First-principles data

- Hg8SeS3Te4 (space group P3m1): PET-OMat-S (machine-learned potential) highest zone-centre vibration of the computed cell 230.4 cm⁻¹, energy of mixing from Hg2SeTe and Hg2STe in the P3m1 structure -0.297 meV/atom
- CeHfO4 (space group P4/mmm): GGA-PBEsol highest zone-centre vibration of the computed cell 640.5 cm⁻¹
- GaAlPSb (space group P3m1): PET-MAD-S 1.6+D3(BJ) (machine-learned potential) highest zone-centre vibration of the computed cell 379.9 cm⁻¹
- MgZnGe2O4 (space group Pm): GGA-PBEsol highest zone-centre vibration of the computed cell 655.1 cm⁻¹, energy of mixing from MgGeO2 and ZnGeO2 in the Pm structure 15.66 meV/atom
- AlIn2Ga3Sb6 (space group P31m): r²SCAN highest zone-centre vibration of the computed cell 311.0 cm⁻¹
- In4AsPSb2 (space group Pm): GGA-PBEsol highest zone-centre vibration of the computed cell 294.7 cm⁻¹
- chalcopyrite copper thiogallate (space group I-42d): GGA-PBE highest zone-centre vibration of the computed cell 341.4 cm⁻¹
- CuNi11Al4 (space group Pm-3m): PET-OMat-S (machine-learned potential) highest zone-centre vibration of the computed cell 343.2 cm⁻¹, energy of mixing from Cu3Al and Ni3Al in the Fm-3m structure -18.38 meV/atom
- Cr3CuC (space group Pm-3m): r²SCAN highest zone-centre vibration of the computed cell 812.5 cm⁻¹
- Mg2Cd2HgSe5 (space group C2): GGA-PBEsol highest zone-centre vibration of the computed cell 278.2 cm⁻¹
- Sn3Ge3N8 (space group Pm): PET-OMAD-S (machine-learned potential) highest zone-centre vibration of the computed cell 845.4 cm⁻¹
- Sn3SiGe2O12 (space group P2): rigid-ion Morse (force field) highest zone-centre vibration of the computed cell 1010 cm⁻¹
- Na4SeS (space group P4/mmm): GGA-PBEsol highest zone-centre vibration of the computed cell 241.5 cm⁻¹, energy of mixing from Na2S and Na2Se in the Fm-3m structure 4.13 meV/atom
- InGa3N4 (space group P-43m): PET-OMat-S (machine-learned potential) highest zone-centre vibration of the computed cell 628.2 cm⁻¹, energy of mixing from InN and GaN in the F-43m structure 42.00 meV/atom
- KIn2Ga (space group F-43m): RPBE highest zone-centre vibration of the computed cell 146.0 cm⁻¹
- TaSb3O8F4 (space group Fmmm): SevenNet-0 (machine-learned potential) highest zone-centre vibration of the computed cell 938.4 cm⁻¹